## cadmium metastannate (CdSnO3) (space group No. 12), ε_biax = -1% in the (001) plane
MACE-MPA-0 (machine-learned potential) results
energy relative to the unstrained structure: 1.253 meV atom⁻¹
avg. in-plane stress (+ = tension): -1.336 GPa

## ordered W0.5Mo0.5N (space group No. 146), +2.4% equibiaxial strain in (11-20), other strain components zero
MACE-MPA-0 (machine-learned potential) results
energy relative to the unstrained structure: 34.55 meV atom⁻¹
avg. in-plane stress (+ = tension): 21.36 GPa